Relaxed structures from a DFT study of interstitial Ru in YAl3N4 (Cm)

They can include metastable forms and reference structures, such as a clean host or a free molecule. Learned potentials proposed many of the starting structures, and made any amorphous part.

A periodic cell (Al27N36RuY9, atomic moments summing to 1.8 μB), relaxed in r2SCAN with forces of up to 0.22 eV/Å left:
73
Lattice="0 -9.8123 0 9.1326 0 5.0285 -8.6343 -4.9061 5.0669" pbc="T T T"
Y 0.064 -3.273 0.046
N 0.057 -8.176 1.43
N 0.207 -4.963 1.355
N 0.201 -1.58 1.353
N 2.784 -9.71 2.126
N 2.781 -6.642 2.159
Al 1.847 -4.934 2.221
Al 1.846 -1.6 2.213
Al 1.589 -8.185 2.431
Al -1.311 -4.933 2.445
Al -1.314 -1.598 2.447
Al -1.384 -8.17 2.543
Al 4.7 -9.765 2.603
Al 4.719 -6.574 2.613
N -1.203 -3.266 3.366
N -1.292 -9.84 3.514
N -1.285 -6.501 3.511
N 4.848 -4.883 3.474
N 4.841 -1.645 3.471
N 4.965 -8.172 3.588
N -4.473 -3.265 3.721
Al -5.492 -11.426 3.807
N -4.657 -9.762 3.811
N -4.661 -6.547 3.831
Al -5.491 -4.883 3.842
N 1.232 -11.452 4.045
N 1.236 -4.883 4.048
N 1.063 -8.172 4.196
Al -5.554 -8.162 4.386
Al 6.453 -4.911 4.471
Al 0.37 -3.263 4.461
Al 6.446 -1.613 4.47
Al 0.291 -9.837 4.586
Al 6.528 -8.167 4.563
Al 0.297 -6.501 4.583
Y 3.193 -8.159 4.863
Y 3.252 -4.918 4.974
Y 3.246 -1.596 4.974
Y -2.572 -13.069 5.113
Y -8.354 -11.497 5.064
Y -2.83 -9.844 5.088
Y -2.817 -6.497 5.085
Y -8.375 -4.853 5.064
Ru -5.271 -13.001 5.705
N 3.376 -9.738 6.29
N 3.376 -6.587 6.297
N 3.425 -3.259 6.302
N -2.568 -8.17 6.37
N 6.085 -4.925 6.442
N 0.022 -3.263 6.437
N 6.082 -1.595 6.442
N -2.514 -11.428 6.472
N 0.057 -9.789 6.536
N 6.098 -8.161 6.518
N 0.054 -6.539 6.536
N -2.532 -4.904 6.464
N -5.792 -8.175 6.581
Al 5.204 -3.263 6.934
Al 5.107 -9.734 7.005
Al 5.104 -6.587 7.015
Al -0.877 -8.167 7.142
Al -0.808 -11.418 7.196
Al -0.823 -4.913 7.191
Al 1.785 -3.261 7.242
Al 1.825 -9.734 7.346
Al 1.827 -6.588 7.355
Al -3.978 -8.17 7.557
N 1.934 -11.432 8.158
N 1.942 -4.892 8.181
N 1.962 -8.163 8.434
N -1.339 -8.166 9.022
N -1.223 -11.429 9.085
N -1.232 -4.907 9.08

A periodic cell (Al27N36RuY9, charge +1, atomic moments summing to 0.9 μB), relaxed in r2SCAN with forces of up to 0.18 eV/Å left:
73
Lattice="0 -9.8123 0 9.1326 0 5.0285 -8.6343 -4.9061 5.0669" pbc="T T T"
N 0.157 -8.16 1.244
N 0.155 -4.955 1.243
N 0.239 -1.651 1.288
N 2.771 -6.556 1.612
Al 1.812 -8.183 2.094
Al 1.81 -4.93 2.094
Al 1.881 -1.65 2.171
Al -1.332 -8.147 2.342
Al -1.333 -4.965 2.342
Al -1.249 -1.65 2.356
Al 4.475 -6.555 2.551
N 4.8 -1.652 3.23
N -1.278 -9.799 3.251
N -1.28 -3.313 3.252
N -1.168 -6.556 3.369
N 4.664 -8.19 3.464
N 4.662 -4.921 3.465
N 1.266 -8.205 3.932
N 1.265 -4.906 3.932
N 1.192 -11.462 3.966
N -4.483 -6.556 3.994
N -4.649 -9.784 4.054
N -4.651 -3.329 4.054
Al 0.284 -9.777 4.29
Al 0.283 -3.335 4.29
Al 6.376 -1.649 4.337
Al 6.292 -8.199 4.41
Al 0.44 -6.556 4.434
Al 6.291 -4.91 4.411
Al -5.393 -8.047 4.686
Al -5.394 -5.066 4.686
Al -5.308 -11.462 4.874
Y -2.615 -9.787 5.01
Y -2.617 -3.321 5.013
Ru 3.964 -1.648 4.981
Y 3.183 -8.391 5.078
Y -2.563 -6.557 5.069
Y 3.18 -4.723 5.081
Y 1.569 -11.466 6.24
N -0.269 -9.898 6.231
N -0.272 -3.212 6.232
N -2.916 -11.46 6.277
N 3.368 -6.557 6.274
N -2.636 -8.202 6.387
N 6.035 -8.174 6.43
N -2.635 -4.91 6.388
N 6.034 -4.938 6.431
N 3.481 -10.062 6.48
N 0.106 -6.555 6.5
N 3.485 -3.05 6.477
N 6.191 -1.65 6.462
N -5.833 -8.192 6.575
N -5.831 -4.922 6.576
Al -1.214 -11.46 7.034
Al 5.288 -9.868 7.019
Al 5.291 -3.244 7.021
Al -0.9 -8.236 7.083
Al 5.057 -6.556 7.075
Al -0.899 -4.875 7.085
Al -4.098 -14.688 7.51
Al -4.099 -8.237 7.507
Al 1.96 -6.557 7.465
Al 2.856 -9.788 8.131
Al 2.856 -3.324 8.13
N 2.211 -4.985 8.55
N 2.21 -8.127 8.55
N 2.246 -11.462 8.707
N -1.515 -11.459 8.898
N -1.378 -8.221 8.955
N -1.378 -4.887 8.956
Y 0.453 -11.464 9.956
Y 0.568 -8.19 10.031
Y 0.569 -4.924 10.031

A periodic cell (Al27N36RuY9, charge +1, atomic moments summing to 2.6 μB), relaxed in r2SCAN with forces of up to 0.19 eV/Å left:
73
Lattice="0 -9.8123 0 9.1326 0 5.0285 -8.6343 -4.9061 5.0669" pbc="T T T"
N 0.159 -8.151 1.233
N 0.157 -4.965 1.232
N 0.239 -1.653 1.306
N 2.773 -6.557 1.597
Al 1.812 -8.184 2.086
Al 1.811 -4.93 2.085
Al 1.89 -1.651 2.178
Al -1.324 -8.14 2.34
Al -1.325 -4.973 2.34
Al -1.259 -1.65 2.36
Al 4.48 -6.556 2.539
N -1.277 -9.796 3.248
N -1.28 -3.317 3.248
N 4.774 -1.651 3.222
N -1.176 -6.557 3.371
N 4.661 -8.195 3.468
N 4.66 -4.916 3.468
N 1.251 -8.2 3.919
N 1.252 -4.912 3.919
N 1.197 -11.463 3.967
N -4.487 -6.556 4.003
N -4.656 -9.779 4.054
N -4.656 -3.334 4.058
Al 0.285 -9.781 4.29
Al 0.283 -3.332 4.288
Al 6.366 -1.649 4.303
Al 6.293 -8.198 4.412
Al 0.425 -6.556 4.428
Al 6.292 -4.912 4.413
Al -5.4 -8.043 4.701
Al -5.399 -5.07 4.703
Al -5.315 -11.462 4.85
Y -2.621 -9.79 5.006
Y -2.62 -3.32 5.009
Y 3.159 -8.342 5.072
Y -2.568 -6.555 5.071
Y 3.159 -4.768 5.072
Ru 4.001 -1.651 5.072
Y 1.588 -11.464 6.227
N -0.257 -9.901 6.231
N -0.259 -3.207 6.231
N -2.906 -11.46 6.278
N 3.368 -6.556 6.304
N -2.627 -8.207 6.379
N 6.052 -8.162 6.431
N 6.052 -4.95 6.431
N -2.629 -4.904 6.381
N 3.486 -9.977 6.469
N 0.11 -6.554 6.5
N 3.489 -3.135 6.471
N 6.174 -1.651 6.473
N -5.829 -8.196 6.585
N -5.829 -4.92 6.587
Al -1.205 -11.46 7.03
Al 5.294 -9.84 7.019
Al 5.296 -3.273 7.021
Al -0.894 -8.24 7.076
Al 5.064 -6.556 7.084
Al -0.895 -4.869 7.077
Al -4.086 -8.225 7.51
Al 1.955 -6.555 7.488
Al -4.087 -4.888 7.513
Al 2.854 -9.753 8.122
Al 2.855 -3.358 8.124
N 2.194 -8.116 8.581
N 2.195 -4.995 8.582
N 2.26 -11.462 8.653
N -1.51 -11.459 8.896
N -1.385 -8.221 8.948
N -1.384 -4.887 8.948
Y 0.47 -11.465 9.932
Y 0.549 -8.179 10.044
Y 0.549 -4.937 10.046

A periodic cell (Al54N72RuY18, charge +1, atomic moments summing to 0.9 μB), relaxed in r2SCAN with forces of up to 0.12 eV/Å left:
145
Lattice="-6.4205 -3.2708 -10.0826 -5.9223 -11.4476 0.0128 -11.8446 6.5415 0.0256" pbc="T T T"
Y -18.263 -9.815 -10.003
Y -24.022 -8.134 -9.982
Y -18.157 -6.535 -10.005
Y -18.193 -3.307 -10.03
Y -18.162 0.03 -9.991
N -12.191 -12.999 -8.706
N -12.195 -9.796 -8.732
N -18.117 -8.16 -8.669
N -12.187 -6.573 -8.731
N -12.211 -3.302 -8.72
N -18.15 -1.662 -8.703
N -12.227 -0.053 -8.731
N -15.466 -9.817 -8.614
N -21.4 -8.135 -8.579
N -15.448 -6.546 -8.611
N -18.114 -4.897 -8.64
N -15.456 -3.292 -8.595
N -9.555 -1.613 -8.646
N -15.491 -0.029 -8.599
N -18.076 1.66 -8.649
N -9.54 -4.871 -8.532
N -9.513 -8.196 -8.419
N -21.336 -4.912 -8.443
Al -16.397 -8.177 -7.959
Al -16.416 -1.671 -7.956
Al -10.515 -0.005 -8.003
Al -10.505 -13.047 -7.92
Al -10.526 -9.826 -7.907
Al -10.515 -6.535 -7.912
Al -16.389 -4.915 -7.92
Al -10.517 -3.245 -7.946
Al -16.355 1.644 -7.866
Al -7.802 -1.589 -7.669
Al -13.682 -9.813 -7.604
Al -19.642 -8.113 -7.612
Al -13.671 -6.549 -7.6
Al -7.776 -4.883 -7.638
Al -13.689 -3.295 -7.6
Al -13.735 -0.07 -7.649
Al -19.563 -4.896 -7.493
Al -19.583 -1.667 -7.524
N -13.566 1.627 -6.838
N -7.681 -6.523 -6.718
N -7.699 -3.231 -6.741
N -13.574 -11.444 -6.61
N -13.562 -8.186 -6.621
N -13.56 -4.926 -6.617
N -13.602 -1.676 -6.611
N -19.473 -6.526 -6.544
N -19.449 -3.262 -6.518
N -11.084 -0.004 -6.152
N -11.084 -9.833 -6.074
N -16.954 -8.179 -6.102
N -11.081 -6.542 -6.083
N -11.071 -3.25 -6.1
N -16.988 -1.626 -6.103
N -5.136 -1.638 -6.094
N -16.934 -4.902 -6.05
N -16.984 1.647 -6.023
Al -6.117 -6.57 -5.728
Al -6.131 -3.218 -5.734
Al -11.944 1.642 -5.715
Al -11.959 -11.471 -5.565
Al -11.952 -8.187 -5.57
Al -17.83 -6.538 -5.563
Al -11.939 -4.898 -5.573
Al -11.966 -1.631 -5.614
Al -17.829 -3.261 -5.521
Y -9.15 -9.974 -4.989
Y -15.037 -8.141 -4.987
Y -9.117 -6.617 -5.034
Y -14.996 -4.77 -4.953
Y -9.11 -3.248 -5.033
Y -15.073 -1.321 -5.003
Y -9.178 0.048 -5.036
Ru -14.29 1.637 -5.03
Y -15.051 4.607 -4.971
N -6.617 -6.484 -3.768
N -9.238 -4.934 -3.756
Y -4.848 -4.895 -3.766
N -6.63 -3.35 -3.773
N -8.908 -11.66 -3.673
N -9.034 -8.284 -3.712
N -14.876 -6.481 -3.678
N -14.893 -3.03 -3.678
N -9.008 -1.586 -3.705
N -8.898 1.653 -3.671
N -12.236 -8.175 -3.543
N -18.064 -6.556 -3.503
N -12.327 -4.86 -3.543
N -18.124 -3.246 -3.49
N -12.192 -1.595 -3.538
N -6.255 -0.053 -3.531
N -14.767 0.27 -3.516
N -14.731 3.005 -3.511
N -12.005 1.639 -3.389
Al -7.327 -8.159 -2.996
Al -7.596 -4.922 -2.991
Al -7.301 -1.671 -2.989
Al -12.971 0.07 -2.993
Al -12.934 3.224 -2.964
Al -13.197 -6.533 -2.908
Al -19.064 -4.936 -2.878
Al -13.208 -3.189 -2.9
Al -7.22 1.614 -2.93
Al -10.485 -8.201 -2.581
Al -10.606 -4.902 -2.577
Al -10.434 -1.627 -2.565
Al -4.468 -0.066 -2.574
Al -16.308 -6.508 -2.533
Al -16.334 -3.202 -2.537
Al -10.293 1.641 -2.481
Al -3.541 -3.218 -1.897
Al -15.413 -0.051 -1.873
N -10.297 -9.858 -1.615
N -10.401 -6.555 -1.588
N -16.185 -4.857 -1.588
N -10.337 -3.262 -1.6
N -10.279 -0.018 -1.543
N -10.283 3.305 -1.549
N -16.084 -1.677 -1.386
N -4.212 -1.586 -1.442
N -4.189 -4.896 -1.328
N -7.858 -8.13 -1.114
N -7.903 -4.916 -1.116
N -7.799 -1.67 -1.093
N -7.819 1.619 -1.053
N -13.744 -6.55 -1.035
N -13.67 -3.305 -0.993
N -1.784 0.079 -1.013
N -13.799 -0.047 -0.898
N -13.77 3.324 -0.892
Al -8.697 -9.773 -0.575
Al -8.78 -6.54 -0.575
Al -8.729 -3.268 -0.573
Al -14.596 -4.915 -0.531
Al -8.676 -0.033 -0.531
Al -8.685 3.266 -0.522
Al -14.557 -1.814 -0.256
Al -2.688 -1.424 -0.32
Al -2.655 -4.906 -0.159
Y -5.936 -8.143 -0.024
Y -5.963 -4.911 -0.024
Y -5.871 -1.658 0.001
Y -5.866 1.6 -0.006

A periodic cell (Al27N36RuY9, atomic moments summing to 1.8 μB), relaxed in r2SCAN with forces of up to 0.18 eV/Å left:
73
Lattice="0 -9.8123 0 9.1326 0 5.0285 -8.6343 -4.9061 5.0669" pbc="T T T"
N 0.155 -8.151 1.245
N 0.153 -4.966 1.246
N 0.247 -1.652 1.315
N 2.767 -6.556 1.614
Al 1.81 -8.185 2.096
Al 1.809 -4.929 2.096
Al 1.895 -1.651 2.202
Al -1.327 -8.147 2.353
Al -1.328 -4.969 2.354
Al -1.237 -1.65 2.392
Al 4.489 -6.557 2.522
N 4.803 -1.654 3.122
N -1.244 -9.788 3.265
N -1.247 -3.327 3.264
N 4.677 -8.174 3.441
N -1.178 -6.558 3.381
N 4.676 -4.94 3.443
N 1.27 -8.195 3.934
N 1.27 -4.915 3.935
N 1.186 -11.463 3.984
N -4.495 -6.555 4.014
N -4.708 -13.147 4.109
N -4.707 -9.775 4.104
Al 0.298 -9.774 4.314
Al 0.295 -3.338 4.312
Al 6.339 -1.649 4.275
Al 6.296 -8.203 4.39
Al 0.437 -6.556 4.444
Al 6.296 -4.908 4.39
Al -5.416 -8.041 4.72
Al -5.415 -5.069 4.721
Al -5.354 -11.46 4.868
Y -2.646 -9.802 4.972
Y -2.645 -3.313 4.975
Ru 4.02 -1.644 4.967
Y 3.202 -8.38 5.057
Y -2.575 -6.554 5.092
Y 3.202 -4.732 5.059
Y 1.649 -11.461 6.237
N -0.23 -9.908 6.24
N -0.231 -3.198 6.24
N -2.883 -11.462 6.27
N 3.368 -6.556 6.29
N -2.618 -8.241 6.362
N 6.048 -8.165 6.423
N -2.62 -4.873 6.365
N 6.047 -4.945 6.422
N 3.446 -9.982 6.494
N 0.101 -6.555 6.497
N 3.451 -3.126 6.494
N 6.202 -1.649 6.546
N -5.84 -8.197 6.597
N -5.841 -4.918 6.6
Al 5.26 -9.865 6.927
Al 5.263 -3.246 6.925
Al -1.187 -11.459 7.019
Al -0.889 -8.258 7.063
Al 5.051 -6.556 7.087
Al -0.889 -4.851 7.062
Al -4.082 -8.242 7.508
Al 1.957 -6.557 7.478
Al -4.083 -4.876 7.513
Al 2.835 -9.754 8.141
Al 2.839 -3.357 8.142
N 2.184 -8.104 8.592
N 2.186 -5.007 8.591
N 2.236 -11.462 8.685
N -1.504 -11.46 8.89
N -1.376 -8.221 8.933
N -1.375 -4.887 8.931
Y 0.459 -11.463 9.945
Y 0.544 -8.185 10.053
Y 0.544 -4.931 10.053

A periodic cell (Al27N36RuY9, net moment 2 μB), relaxed in HSE06 with forces of up to 0.15 eV/Å left:
73
Lattice="0 -9.8123 0 9.1326 0 5.0285 -8.6343 -4.9061 5.0669" pbc="T T T"
N -0.001 -8.275 1.349
N -0.028 -4.858 1.329
N 0.107 -1.642 1.416
Ru 3.568 -7.238 1.977
Al 1.72 -4.864 2.039
Al 1.816 -1.702 2.145
Al 1.568 -8.491 2.25
Al -1.418 -8.224 2.517
Al -1.395 -4.906 2.53
Al -1.393 -1.667 2.508
N 4.871 -8.154 3.439
N -1.34 -9.857 3.533
N -1.253 -6.572 3.459
N -1.3 -3.287 3.53
N 4.733 -1.611 3.458
N 4.997 -4.723 3.612
N -4.672 -9.809 3.855
N -4.644 -6.547 3.944
N 1.219 -4.936 3.914
N -4.694 -3.273 3.898
N 7.2 -6.511 4.007
N 1.235 -1.67 4.01
N 1.111 -8.283 4.059
Al -5.62 -11.423 4.222
Al -5.521 -8.189 4.423
Al 0.344 -6.571 4.484
Al -5.541 -4.92 4.453
Al 0.346 -3.317 4.496
Al 6.344 -1.618 4.489
Al 0.281 -9.883 4.573
Al 6.406 -8.241 4.597
Al 6.495 -4.727 4.714
Y 3.169 -8.171 4.893
Y 3.236 -4.969 4.867
Y 3.197 -1.67 5.041
Y -2.813 -13.025 5.136
Y -8.498 -11.47 5.13
Y -2.85 -9.866 5.133
Y -8.53 -8.135 5.073
Y -2.729 -6.551 5.052
N -6.281 -11.16 5.976
N 3.373 -9.778 6.278
N 3.348 -6.564 6.286
N 3.36 -3.374 6.288
N -2.225 -11.425 6.424
N -2.55 -8.185 6.4
N -2.557 -4.912 6.38
N 0.164 -9.768 6.539
N 6.013 -8.186 6.521
N 0.097 -6.544 6.509
N 0.169 -3.361 6.498
N 5.999 -1.651 6.486
N -5.831 -8.188 6.573
N -5.866 -5.008 6.567
N 6.027 -4.905 6.591
Al -0.535 -11.468 7.141
Al 5.052 -9.806 7.073
Al 5.027 -6.548 7.103
Al -0.851 -4.918 7.128
Al 5.03 -3.306 7.104
Al -0.837 -8.171 7.152
Al 1.903 -9.767 7.407
Al 1.889 -6.554 7.435
Al 1.897 -3.369 7.408
Al -3.996 -4.934 7.522
Al -3.984 -8.148 7.56
Al -3.061 -11.262 8.015
N 1.866 -11.475 8.258
N 2.025 -8.175 8.435
N 1.999 -4.949 8.466
N -1.4 -4.908 9.02
N -1.298 -8.074 9.054
Y 0.512 -4.982 10.078

A periodic cell (Al27N36RuY9, charge -1, net moment 1 μB), relaxed in HSE06 with forces of up to 0.11 eV/Å left:
73
Lattice="0 -9.8123 0 9.1326 0 5.0285 -8.6343 -4.9061 5.0669" pbc="T T T"
N 0.066 -8.248 1.418
N 0.207 -5.01 1.362
N 0.18 -1.641 1.367
N 2.836 -3.31 1.582
Al 1.847 -4.981 2.24
N 2.789 -9.843 2.321
N 2.788 -6.708 2.255
Al 1.808 -1.667 2.267
Al 1.624 -8.321 2.414
Al -1.372 -8.194 2.545
Al -1.318 -4.946 2.455
Al -1.329 -1.632 2.478
Al 4.682 -9.799 2.602
N -1.261 -3.304 3.417
N -1.34 -9.861 3.537
N -1.288 -6.527 3.5
N 4.886 -4.917 3.475
N 4.893 -1.685 3.483
N 4.995 -8.199 3.59
N -4.617 -9.626 3.707
N -4.56 -3.204 3.688
Al -5.473 -11.271 3.776
N -4.641 -6.471 3.844
Al -5.484 -4.808 3.94
N 1.151 -11.502 4.085
N 1.219 -4.907 4.064
N 1.036 -8.209 4.181
Al -5.526 -8.097 4.287
Al 6.481 -4.924 4.48
Al 0.321 -3.304 4.515
Al 6.465 -1.638 4.483
Al 0.254 -9.858 4.598
Al 6.55 -8.165 4.56
Al 0.297 -6.53 4.568
Y 3.183 -8.117 4.799
Y 3.217 -11.358 4.888
Y 3.258 -4.895 4.939
Y -2.703 -13.064 5.116
Y -8.305 -11.544 5.069
Y -2.896 -9.886 5.108
Y -8.525 -8.227 5.115
Y -2.792 -6.521 5.09
Y -8.406 -4.919 5.063
Ru -5.384 -12.646 5.629
N 3.379 -9.706 6.224
N 3.414 -3.217 6.228
N 3.378 -6.553 6.274
N -2.565 -8.204 6.359
N -2.55 -4.91 6.442
N 6.088 -4.903 6.439
N 6.092 -1.583 6.442
N -2.447 -11.455 6.479
N 0.062 -9.778 6.541
N 6.12 -8.123 6.496
N 0.047 -6.534 6.533
N 0.05 -3.287 6.482
Al 5.121 -9.687 6.938
Al 5.167 -3.234 6.925
Al 5.104 -6.543 7.006
Al -0.872 -8.176 7.144
Al -0.759 -11.431 7.206
Al -0.84 -4.903 7.184
Al 1.832 -3.232 7.249
Al 1.834 -9.696 7.299
Al 1.838 -6.536 7.342
Al -3.957 -8.193 7.571
Al -3.852 -11.515 7.681
N 1.939 -11.371 8.13
N 1.966 -4.86 8.225
N 1.969 -8.117 8.409
N -1.293 -8.183 9.034
N -1.182 -11.439 9.097
N -1.229 -4.92 9.077

A periodic cell (Al27N36RuY9, charge -2), relaxed in HSE06 with forces of up to 0.15 eV/Å left:
73
Lattice="0 -9.8123 0 9.1326 0 5.0285 -8.6343 -4.9061 5.0669" pbc="T T T"
N 0.249 -4.984 1.377
N 0.223 -1.669 1.373
N 0.061 -8.249 1.453
N 2.8 -6.68 2.408
Al 1.794 -4.974 2.413
N 2.808 -3.327 2.362
Al 1.762 -1.696 2.421
N 2.789 -9.859 2.484
Al 1.618 -8.308 2.457
Al -1.282 -4.921 2.48
Al -1.301 -1.643 2.499
Al 4.71 -9.81 2.644
Al -1.396 -8.196 2.553
Al 4.779 -6.617 2.643
Al 4.695 -3.304 2.668
Al -5.436 -8.004 3.262
N -1.273 -3.297 3.443
N -1.405 -9.853 3.546
N -1.361 -6.531 3.509
N -4.611 -9.619 3.564
N 5.047 -8.21 3.6
N 4.994 -4.964 3.566
N -4.554 -3.131 3.602
N 5.002 -1.655 3.55
N -4.598 -6.39 3.694
Al -5.498 -11.275 3.756
Al -5.495 -4.725 3.901
N 1.04 -11.464 4.187
N 0.992 -8.208 4.224
N 1.1 -4.957 4.193
Al 6.582 -4.933 4.505
Al 6.566 -1.628 4.507
Al 0.174 -9.846 4.626
Al 6.611 -8.162 4.552
Al 0.206 -6.554 4.604
Al 0.262 -3.304 4.584
Y 3.194 -8.139 4.751
Y 3.204 -1.583 4.801
Y 3.239 -4.938 4.87
Y -2.797 -13.083 5.103
Y -8.196 -11.557 5.103
Y -3.004 -9.88 5.113
Y -8.379 -8.231 5.072
Y -2.891 -6.552 5.112
Y -8.302 -4.906 5.091
Ru -5.384 -12.634 5.66
N 3.39 -9.738 6.173
N 3.415 -3.256 6.153
N 3.416 -6.611 6.299
N -2.637 -8.226 6.403
N -2.572 -4.93 6.438
N 6.17 -4.855 6.423
N 6.159 -1.598 6.421
N -2.486 -11.458 6.46
N -0.017 -9.785 6.542
N 6.128 -8.119 6.467
N -0.044 -6.539 6.535
N 0.016 -3.286 6.518
Al 5.19 -9.773 6.831
Al 5.225 -6.43 6.905
Al 5.174 -3.216 6.874
Al -0.799 -11.445 7.207
Al 1.766 -9.753 7.188
Al -0.917 -8.186 7.16
Al 1.737 -6.479 7.236
Al -0.87 -4.892 7.191
Al 1.824 -3.229 7.205
N 1.922 -11.37 8.078
N 1.897 -8.114 8.199
N 1.951 -4.861 8.161
N -1.103 -11.452 9.111
N -1.196 -8.184 9.065
N -1.145 -4.907 9.097

A periodic cell (Al27N36RuY9, charge -3, net moment 1 μB), relaxed in HSE06 with forces of up to 0.13 eV/Å left:
73
Lattice="0 -9.8123 0 9.1326 0 5.0285 -8.6343 -4.9061 5.0669" pbc="T T T"
N 0.054 -8.255 1.445
N 0.231 -4.986 1.371
N 0.202 -1.678 1.382
N 2.798 -6.68 2.4
Al 1.775 -4.974 2.406
Al 1.758 -1.717 2.414
N 2.789 -9.87 2.471
Al 1.613 -8.317 2.451
Al -1.418 -8.197 2.538
Al -1.31 -4.932 2.473
N 2.822 -3.342 2.527
Al -1.326 -1.642 2.496
Al 4.72 -9.807 2.634
Al 4.73 -3.297 2.671
N -1.295 -3.301 3.441
N -1.41 -9.848 3.544
N -1.367 -6.543 3.509
N 5.034 -4.966 3.536
N 5.025 -1.643 3.539
N -4.616 -9.648 3.575
N 5.056 -8.21 3.585
N -4.557 -3.146 3.608
N -4.617 -6.396 3.661
Al -5.493 -11.292 3.764
Al -5.519 -8.045 3.855
Al -5.495 -4.739 3.895
N 1.021 -11.459 4.178
N 0.989 -8.211 4.21
N 1.059 -4.96 4.172
Al 6.594 -4.936 4.513
Al 6.575 -1.625 4.516
Al 0.172 -9.843 4.624
Al 6.616 -8.168 4.551
Al 0.203 -6.56 4.606
Al 0.25 -3.303 4.572
Y 3.191 -8.12 4.739
Y 3.226 -4.854 4.778
Y 3.199 -1.59 4.765
Y -2.803 -13.083 5.104
Y -8.193 -11.56 5.093
Y -2.994 -9.878 5.115
Y -8.347 -8.229 5.061
Y -2.9 -6.543 5.094
Y -8.285 -4.917 5.087
Ru -5.382 -12.657 5.664
N 3.386 -9.752 6.121
N 3.386 -6.51 6.156
N 3.415 -3.235 6.152
N -2.61 -8.21 6.396
N 6.113 -8.121 6.446
N -2.553 -4.933 6.432
N 6.153 -4.875 6.422
N 6.145 -1.591 6.424
N -2.466 -11.459 6.453
N 0.001 -9.784 6.54
N -0.016 -6.537 6.532
N 0.025 -3.285 6.512
Al 5.131 -9.734 6.838
Al 5.126 -6.474 6.884
Al 5.167 -3.222 6.871
Al -0.777 -11.439 7.205
Al 1.814 -9.731 7.174
Al -0.883 -8.176 7.161
Al 1.813 -6.489 7.202
Al -0.844 -4.902 7.188
Al 1.836 -3.227 7.2
Al -3.843 -11.523 7.7
N 1.931 -11.363 8.077
N 1.925 -8.11 8.15
N 1.957 -4.861 8.155
N -1.094 -11.458 9.108
N -1.185 -8.18 9.064
N -1.131 -4.908 9.096

A periodic cell (Al27N36RuY9, charge +2, net moment 2 μB), relaxed in HSE06 with forces of up to 0.18 eV/Å left:
73
Lattice="0 -9.8123 0 9.1326 0 5.0285 -8.6343 -4.9061 5.0669" pbc="T T T"
N 0.159 -8.153 1.225
N 0.157 -4.963 1.225
N 0.235 -1.651 1.282
N 2.774 -6.555 1.594
Al 1.809 -8.181 2.082
Al 1.809 -4.93 2.082
Al 1.876 -1.649 2.164
Al -1.322 -8.139 2.335
Al -1.323 -4.978 2.335
Al -1.259 -1.652 2.337
Al 4.465 -6.557 2.564
N -1.313 -9.804 3.241
N -1.314 -3.313 3.241
N 4.752 -1.652 3.348
N -1.179 -6.559 3.372
N 4.638 -8.21 3.502
N 4.637 -4.904 3.501
N 1.25 -8.204 3.919
N 1.25 -4.904 3.918
N 1.204 -11.46 3.972
N -4.634 -9.783 4.023
N -4.479 -6.555 3.998
N -4.635 -3.327 4.024
Al 0.266 -9.78 4.266
Al 0.266 -3.33 4.265
Al 6.428 -1.649 4.324
Al 6.291 -8.197 4.425
Al 0.419 -6.555 4.418
Al 6.291 -4.911 4.424
Al -5.388 -8.041 4.689
Al -5.386 -5.069 4.691
Al -5.297 -11.461 4.853
Y -2.617 -9.783 5.034
Y -2.617 -3.332 5.035
Y 3.141 -8.338 5.088
Y -2.57 -6.556 5.067
Y 3.141 -4.774 5.089
Ru 3.984 -1.649 5.11
Y 1.518 -11.464 6.224
N -0.275 -9.908 6.224
N -0.277 -3.2 6.224
N -2.937 -11.463 6.288
N 3.373 -6.557 6.295
N 3.517 -10.047 6.431
N -2.649 -8.187 6.407
N 6.051 -8.16 6.434
N 6.051 -4.951 6.434
N -2.648 -4.927 6.409
N 3.518 -3.065 6.431
N 6.173 -1.65 6.427
N 0.111 -6.555 6.501
N -5.825 -8.187 6.581
N -5.825 -4.924 6.583
Al -1.24 -11.46 7.044
Al 5.34 -9.837 7.047
Al 5.34 -3.274 7.048
Al -0.9 -8.233 7.081
Al 5.074 -6.556 7.082
Al -0.9 -4.877 7.081
Al -4.104 -8.226 7.524
Al 1.961 -6.557 7.483
Al -4.104 -4.89 7.526
Al 2.875 -9.778 8.099
Al 2.876 -3.334 8.099
N 2.217 -8.136 8.55
N 2.263 -11.463 8.636
N 2.22 -4.977 8.55
N -1.514 -11.459 8.906
N -1.368 -8.226 8.956
N -1.368 -4.882 8.956
Y 0.479 -11.464 9.929
Y 0.58 -8.191 10.028
Y 0.58 -4.922 10.027
